With LDA, we obtain for Cs3Ag2Cl3Br2(100) in I4/mmm (7.7 Å slab) a VBM depth below vacuum of 5.1 eV.

Calculations on the (010) surface of RbNbS3 in Cmc21 (6.1 Å film) with HSE06 yield a VBM depth below vacuum of 5.2 eV.